When NbO2F (space group P-6m2) is calculated with r²SCAN+rVV10, the crystallographic density D_x is 3.68 g/cm3 and the cohesive energy is 6.39 eV atom⁻¹. Experimentally, NbO2F (Pm-3m) has a density of 4 g/cm³.

When ordered Mg0.125Zn0.875 (space group P-6m2) is calculated with DFT (PBEsol), the crystallographic density D_x is 6.81 g/cm3 and the DOS(E_F) is 0.26 per eV per atom.

We ran DFT (r2SCAN) on LaCeTaO6 (space group P321) and found that its crystallographic density D_x is 7.24 g/cm3, its decomposition energy ΔE_d (compound minus competing phases) is 33 meV per atom and its cohesive energy is 7.21 eV atom⁻¹.

We ran r²SCAN+rVV10 on In2TaBrF6 (space group P-3) and found that its crystallographic density D_x is 4.83 g/cm3, its decomposition energy ΔE_d (compound minus competing phases) is 41 meV per atom and its cohesive energy is 4.67 eV atom⁻¹.

We ran DFT (r2SCAN) on RaZrO3 (space group Pm-3m) and found that its crystallographic density D_x is 7.93 g/cm3, its decomposition energy ΔE_d (compound minus competing phases) is -53 meV per atom and its cohesive energy is 6.65 eV atom⁻¹.

When SrCoB (space group P4/nmm) is calculated with r²SCAN+rVV10, the crystallographic density D_x is 4.55 g/cm3, the decomposition energy ΔE_d (compound minus competing phases) is 14 meV per atom, the cohesive energy is 4.63 eV atom⁻¹ and the DOS(E_F) is 0.22 per eV per atom.

We ran r²SCAN+rVV10 on SrGe2Se3 (space group Cm) and found that its crystallographic density D_x is 5.05 g/cm3 and its cohesive energy is 3.86 eV atom⁻¹.

We ran DFT (r2SCAN) on NiRhP3S (space group Pc) and found that its crystallographic density D_x is 5.52 g/cm3, its decomposition energy ΔE_d (compound minus competing phases) is 38 meV per atom and its cohesive energy is 4.48 eV atom⁻¹.

We ran r²SCAN+rVV10 on Na3BAs2 (space group R-3c) and found that its crystallographic density D_x is 2.65 g/cm3 and its cohesive energy is 3.02 eV atom⁻¹.

We ran DFT (r2SCAN) on Zr2Ru3Sb2 (space group R3m) and found that its crystallographic density D_x is 9.42 g/cm3, its decomposition energy ΔE_d (compound minus competing phases) is -129 meV per atom and its cohesive energy is 5.75 eV atom⁻¹.

When Cs2TiO3 (space group Cmce) is calculated with r²SCAN+rVV10, the crystallographic density D_x is 4.55 g/cm3, the decomposition energy ΔE_d (compound minus competing phases) is -27 meV per atom and the cohesive energy is 5.18 eV atom⁻¹.

We ran r²SCAN+rVV10 on CuAlCl4 (space group P-42c) and found that its crystallographic density D_x is 2.75 g/cm3, its decomposition energy ΔE_d (compound minus competing phases) is 7 meV per atom and its cohesive energy is 3.63 eV atom⁻¹.

When LuScTeO6 (space group P312) is calculated with r²SCAN+rVV10, the crystallographic density D_x is 6.59 g/cm3, the decomposition energy ΔE_d (compound minus competing phases) is 48 meV per atom and the cohesive energy is 5.90 eV atom⁻¹.

When LiSi2P3 (space group Cc) is calculated with r²SCAN+rVV10, the crystallographic density D_x is 2.31 g/cm3 and the cohesive energy is 4.01 eV atom⁻¹.

When TlAgCdSe2 (space group P3m1) is calculated with r²SCAN+rVV10, the crystallographic density D_x is 7.29 g/cm3, the decomposition energy ΔE_d (compound minus competing phases) is 34 meV per atom and the cohesive energy is 2.89 eV atom⁻¹.

When SrAg4As2 (space group R-3m) is calculated with DFT (r2SCAN), the crystallographic density D_x is 7.56 g/cm3, the decomposition energy ΔE_d (compound minus competing phases) is 24 meV per atom, the cohesive energy is 3.10 eV atom⁻¹ and the DOS(E_F) is 0.08 per eV per atom.

We ran DFT (r2SCAN) on LiFeSi (space group P2_1/m) and found that its crystallographic density D_x is 3.71 g/cm3, its cohesive energy is 3.77 eV atom⁻¹ and its DOS(E_F) is 0.429 per eV per atom.

We ran DFT (r2SCAN) on RaAl6Ge2 (space group I4/mmm) and found that its crystallographic density D_x is 4.72 g/cm3, its decomposition energy ΔE_d (compound minus competing phases) is 74 meV per atom, its cohesive energy is 3.59 eV atom⁻¹ and its DOS(E_F) is 0.33 per eV per atom.

We ran DFT (r2SCAN) on LiPtO2 (space group Pmmm) and found that its crystallographic density D_x is 8.64 g/cm3, its decomposition energy ΔE_d (compound minus competing phases) is 124 meV per atom, its cohesive energy is 4.38 eV atom⁻¹ and its DOS(E_F) is 0.33 per eV per atom.

We ran r²SCAN+rVV10 on WReTe2 (space group Pm) and found that its crystallographic density D_x is 9.62 g/cm3, its cohesive energy is 5.41 eV atom⁻¹ and its DOS(E_F) is 0.20 per eV per atom.

When BeF2 (space group P6/m) is calculated with r²SCAN+rVV10, the crystallographic density D_x is 1.71 g/cm3, the decomposition energy ΔE_d (compound minus competing phases) is 25 meV per atom and the cohesive energy is 5.39 eV atom⁻¹. In experiments on BeF2 (amorphous, vitreous), the density is 2 g/cm³. In experiments on BeF2 (β-cristobalite, Fd-3m), the cohesive energy is 359.4 kcal/mol.

We ran r²SCAN+D4 on ZrCl4 (space group Fdd2) and found that its crystallographic density D_x is 2.96 g/cm3 and its decomposition energy ΔE_d (compound minus competing phases) is 33 meV per atom. In the lab, ZrCl4 (monoclinic, P2/c) shows a density of 2.803 g/cm³ (288 K).

When TlSeCN (space group P4/nmm) is calculated with r²SCAN+rVV10, the crystallographic density D_x is 5.45 g/cm3, the decomposition energy ΔE_d (compound minus competing phases) is 324 meV per atom and the cohesive energy is 4.26 eV atom⁻¹. In the lab, TlSeCN (phase not stated) shows a density of 5.64 g/cm³ (293 K).

We ran r²SCAN+rVV10 on Cu2Se (space group P4_32_12) and found that its crystallographic density D_x is 7.43 g/cm3, its decomposition energy ΔE_d (compound minus competing phases) is 104 meV per atom and its cohesive energy is 3.70 eV atom⁻¹. In experiments on Cu2Se (cubic, Fm-3m), the density is 6.71 g/cm³. In experiments on Cu2Se (phase not stated), the cohesive energy is 3.34 eV per atom (heats of formation).